Calculated properties

| crystal | system | functional | remark | result |
|---|---|---|---|---|
| HfSe2 | As substituting for Se in a sheet, 1 in 32 | PBEsol | doubtful | E_vac − EF 5.6 eV |
| pyrite-type lead dioxide | point defect Ge_{Pb}, sublattice concentration 1/16 | r2SCAN-L | doubtful: it includes the strain energy of another functional's geometry | substitution energy -1.3 eV |